DFT results

orthorhombic KGe3Te4 (Cmmm), (221) surface plane by r2SCAN+rVV10 (remark: perhaps lowered by a distortion) => γ_surf 0.18 J m⁻²
monoclinic SnZnLi2Se4 (Pc), (100) surface plane by r2SCAN => γ_surf 0.41 J m⁻²
cubic IrMgLi2 (P-43m), (110) surface plane by r2SCAN => γ_surf 1.10 J m⁻²
Mg2Zn11 (Pm-3), (100) surface by r2SCAN => γ_surf 0.93 J m⁻²
orthorhombic Th2Se3 (Pnma), (101) surface plane by r2SCAN => γ_surf 0.60 J m⁻²
tetragonal TaCuNa2Se4 (P-42m), (110) surface plane by r2SCAN => γ_surf 0.18 J m⁻²
Ca2PdSi (P21/m), (10-1) surface by r2SCAN => γ_surf 0.58 J m⁻²
LiNbO3-type ZnPbO3 (R3c), (0001) surface plane by r2SCAN+rVV10 (remark: may be polar) => γ_surf 1.47 J m⁻²